Formula & System & Method & Remark & ¹⁷O C_Q [MHz] \\
\hline
InGaZnO$_{4}$ in the amorphous state & O atom (bonded to 2 In and 1 Ga at 1.90 to 2.09 Å), melt-quench model no. 4, without defects & HSE06 on r2SCAN geometries & such values missed their lab check; a learned potential made the glass & 3.73 \\